Computed values

Ti2AlC in R3m by r2SCAN => vibrational free energy (50 K) 65 meV/atom, vibrational free energy (100 K) 64 meV/atom, vibrational free energy (200 K) 57 meV/atom, vibrational free energy (298 K) 42 meV/atom, vibrational free energy (600 K) -41 meV/atom, vibrational free energy (1000 K) -206 meV/atom
pyrochlore yttrium ruthenate by r2SCAN => vibrational free energy (50 K) 66 meV/atom, vibrational free energy (100 K) 65 meV/atom, vibrational free energy (200 K) 56 meV/atom, vibrational free energy (298 K) 41 meV/atom, vibrational free energy (600 K) -43 meV/atom, vibrational free energy (1000 K) -210 meV/atom
dysprosium(III) formate (Dy(HCO2)3) in R3m by r2SCAN => vibrational free energy (50 K) 156 meV/atom, vibrational free energy (100 K) 155 meV/atom, vibrational free energy (200 K) 148 meV/atom, vibrational free energy (298 K) 135 meV/atom, vibrational free energy (600 K) 70 meV/atom, vibrational free energy (1000 K) -59 meV/atom
ScAlCO in R-3m by r2SCAN => vibrational free energy (50 K) 78 meV/atom, vibrational free energy (100 K) 77 meV/atom, vibrational free energy (200 K) 72 meV/atom, vibrational free energy (298 K) 60 meV/atom, vibrational free energy (600 K) -9 meV/atom, vibrational free energy (1000 K) -155 meV/atom
Ca2TaWO6 in P21/c by r2SCAN+U => vibrational free energy (50 K) 62 meV/atom, vibrational free energy (100 K) 60 meV/atom, vibrational free energy (200 K) 51 meV/atom, vibrational free energy (298 K) 33 meV/atom, vibrational free energy (600 K) -57 meV/atom, vibrational free energy (1000 K) -233 meV/atom
TiNiSi-type LaPtSn in Pnma by r2SCAN => vibrational free energy (50 K) 17 meV/atom, vibrational free energy (100 K) 10 meV/atom, vibrational free energy (200 K) -20 meV/atom, vibrational free energy (298 K) -62 meV/atom, vibrational free energy (600 K) -235 meV/atom, vibrational free energy (1000 K) -524 meV/atom
niobium(IV) oxide (NbO2) in C2 by r2SCAN => vibrational free energy (50 K) 67 meV/atom, vibrational free energy (100 K) 65 meV/atom, vibrational free energy (200 K) 57 meV/atom, vibrational free energy (298 K) 40 meV/atom, vibrational free energy (600 K) -45 meV/atom, vibrational free energy (1000 K) -213 meV/atom
CoVO4 in C2/m by r2SCAN+U => vibrational free energy (50 K) 84 meV/atom, vibrational free energy (100 K) 84 meV/atom, vibrational free energy (200 K) 78 meV/atom, vibrational free energy (298 K) 67 meV/atom, vibrational free energy (600 K) 0.0 meV/atom, vibrational free energy (1000 K) -142 meV/atom
AlSiTe3 in P-31m by r2SCAN+rVV10 => vibrational free energy (50 K) 31 meV/atom, vibrational free energy (100 K) 26 meV/atom, vibrational free energy (200 K) 4 meV/atom, vibrational free energy (298 K) -29 meV/atom, vibrational free energy (600 K) -171 meV/atom, vibrational free energy (1000 K) -419 meV/atom
LaMg2VN4 in Pmn21 by r2SCAN => vibrational free energy (50 K) 72 meV/atom, vibrational free energy (100 K) 70 meV/atom, vibrational free energy (200 K) 62 meV/atom, vibrational free energy (298 K) 47 meV/atom, vibrational free energy (600 K) -34 meV/atom, vibrational free energy (1000 K) -196 meV/atom
Ge2Sb2Se5 in P-3m1 by r2SCAN+rVV10 => vibrational free energy (50 K) 20 meV/atom, vibrational free energy (100 K) 13 meV/atom, vibrational free energy (200 K) -14 meV/atom, vibrational free energy (298 K) -54 meV/atom, vibrational free energy (600 K) -218 meV/atom, vibrational free energy (1000 K) -496 meV/atom
ordered Hg0.25Cd0.75Te in I-42m by r2SCAN+rVV10 => vibrational free energy (50 K) 15 meV/atom, vibrational free energy (100 K) 6 meV/atom, vibrational free energy (200 K) -28 meV/atom, vibrational free energy (298 K) -73 meV/atom, vibrational free energy (600 K) -258 meV/atom, vibrational free energy (1000 K) -562 meV/atom
Cu2ZnSnS4 in I-4 by r2SCAN => vibrational free energy (50 K) 36 meV/atom, vibrational free energy (100 K) 32 meV/atom, vibrational free energy (200 K) 14 meV/atom, vibrational free energy (298 K) -14 meV/atom, vibrational free energy (600 K) -141 meV/atom, vibrational free energy (1000 K) -370 meV/atom
tilasite (CaMg(AsO4)F) by r2SCAN => vibrational free energy (50 K) 71 meV/atom, vibrational free energy (100 K) 69 meV/atom, vibrational free energy (200 K) 61 meV/atom, vibrational free energy (298 K) 45 meV/atom, vibrational free energy (600 K) -39 meV/atom, vibrational free energy (1000 K) -205 meV/atom
Sr3Ga2P4 in C2/c by r2SCAN => vibrational free energy (50 K) 33 meV/atom, vibrational free energy (100 K) 29 meV/atom, vibrational free energy (200 K) 11 meV/atom, vibrational free energy (298 K) -18 meV/atom, vibrational free energy (600 K) -149 meV/atom, vibrational free energy (1000 K) -383 meV/atom
Zn2HfO4 in C2/m by r2SCAN => vibrational free energy (50 K) 61 meV/atom, vibrational free energy (100 K) 59 meV/atom, vibrational free energy (200 K) 48 meV/atom, vibrational free energy (298 K) 29 meV/atom, vibrational free energy (600 K) -65 meV/atom, vibrational free energy (1000 K) -247 meV/atom
P2TeO7 in P-1 by r2SCAN+rVV10 => vibrational free energy (50 K) 93 meV/atom, vibrational free energy (100 K) 91 meV/atom, vibrational free energy (200 K) 83 meV/atom, vibrational free energy (298 K) 69 meV/atom, vibrational free energy (600 K) -6 meV/atom, vibrational free energy (1000 K) -156 meV/atom
WTeSe in P-6m2 by r2SCAN+rVV10 => vibrational free energy (50 K) 30 meV/atom, vibrational free energy (100 K) 26 meV/atom, vibrational free energy (200 K) 7 meV/atom, vibrational free energy (298 K) -23 meV/atom, vibrational free energy (600 K) -158 meV/atom, vibrational free energy (1000 K) -397 meV/atom
Gd3Au3Bi4 in I-43d by r2SCAN+rVV10 => vibrational free energy (50 K) 15 meV/atom, vibrational free energy (100 K) 6 meV/atom, vibrational free energy (200 K) -27 meV/atom, vibrational free energy (298 K) -72 meV/atom, vibrational free energy (600 K) -254 meV/atom, vibrational free energy (1000 K) -556 meV/atom
La2P3N7 in C2/c by r2SCAN => vibrational free energy (50 K) 96 meV/atom, vibrational free energy (100 K) 95 meV/atom, vibrational free energy (200 K) 89 meV/atom, vibrational free energy (298 K) 77 meV/atom, vibrational free energy (600 K) 11 meV/atom, vibrational free energy (1000 K) -127 meV/atom
ordered Sr0.75Ca0.25S in P4/mmm by r2SCAN+rVV10 => vibrational free energy (50 K) 31 meV/atom, vibrational free energy (100 K) 28 meV/atom, vibrational free energy (200 K) 11 meV/atom, vibrational free energy (298 K) -18 meV/atom, vibrational free energy (600 K) -148 meV/atom, vibrational free energy (1000 K) -381 meV/atom
strontium orthogermanate (Sr2GeO4) in Fddd by r2SCAN => vibrational free energy (50 K) 59 meV/atom, vibrational free energy (100 K) 57 meV/atom, vibrational free energy (200 K) 45 meV/atom, vibrational free energy (298 K) 24 meV/atom, vibrational free energy (600 K) -75 meV/atom, vibrational free energy (1000 K) -263 meV/atom
Rb2PdP2 in Cmcm by r2SCAN+rVV10 => vibrational free energy (50 K) 27 meV/atom, vibrational free energy (100 K) 20 meV/atom, vibrational free energy (200 K) -6 meV/atom, vibrational free energy (298 K) -43 meV/atom, vibrational free energy (600 K) -198 meV/atom, vibrational free energy (1000 K) -464 meV/atom
hcp rhenium by r2SCAN => vibrational free energy (50 K) 25 meV/atom, vibrational free energy (100 K) 21 meV/atom, vibrational free energy (200 K) -1 meV/atom, vibrational free energy (298 K) -34 meV/atom, vibrational free energy (600 K) -179 meV/atom, vibrational free energy (1000 K) -431 meV/atom
InGaN2 in I-42d by r2SCAN => vibrational free energy (50 K) 70 meV/atom, vibrational free energy (100 K) 68 meV/atom, vibrational free energy (200 K) 59 meV/atom, vibrational free energy (298 K) 42 meV/atom, vibrational free energy (600 K) -43 meV/atom, vibrational free energy (1000 K) -210 meV/atom
BaHo2O4 in Pnma by r2SCAN => vibrational free energy (50 K) 49 meV/atom, vibrational free energy (100 K) 47 meV/atom, vibrational free energy (200 K) 34 meV/atom, vibrational free energy (298 K) 12 meV/atom, vibrational free energy (600 K) -94 meV/atom, vibrational free energy (1000 K) -293 meV/atom
SrGeV2O8 in C2/c by r2SCAN => vibrational free energy (50 K) 75 meV/atom, vibrational free energy (100 K) 74 meV/atom, vibrational free energy (200 K) 65 meV/atom, vibrational free energy (298 K) 49 meV/atom, vibrational free energy (600 K) -34 meV/atom, vibrational free energy (1000 K) -198 meV/atom
ScPtAl in Pnma by r2SCAN => vibrational free energy (50 K) 35 meV/atom, vibrational free energy (100 K) 31 meV/atom, vibrational free energy (200 K) 14 meV/atom, vibrational free energy (298 K) -14 meV/atom, vibrational free energy (600 K) -142 meV/atom, vibrational free energy (1000 K) -370 meV/atom
K2Sb4O11 in C2/m by r2SCAN => vibrational free energy (50 K) 68 meV/atom, vibrational free energy (100 K) 65 meV/atom, vibrational free energy (200 K) 54 meV/atom, vibrational free energy (298 K) 35 meV/atom, vibrational free energy (600 K) -57 meV/atom, vibrational free energy (1000 K) -234 meV/atom
L12 Mn3Rh in Pm-3m by r2SCAN => vibrational free energy (50 K) 33 meV/atom, vibrational free energy (100 K) 30 meV/atom, vibrational free energy (200 K) 14 meV/atom, vibrational free energy (298 K) -12 meV/atom, vibrational free energy (600 K) -137 meV/atom, vibrational free energy (1000 K) -362 meV/atom
K4HgAs2 in R-3m by r2SCAN+rVV10 => vibrational free energy (50 K) 17 meV/atom, vibrational free energy (100 K) 9 meV/atom, vibrational free energy (200 K) -22 meV/atom, vibrational free energy (298 K) -64 meV/atom, vibrational free energy (600 K) -240 meV/atom, vibrational free energy (1000 K) -532 meV/atom
BaCu2F7 in C2/c by r2SCAN => vibrational free energy (50 K) 46 meV/atom, vibrational free energy (100 K) 44 meV/atom, vibrational free energy (200 K) 31 meV/atom, vibrational free energy (298 K) 8 meV/atom, vibrational free energy (600 K) -101 meV/atom, vibrational free energy (1000 K) -303 meV/atom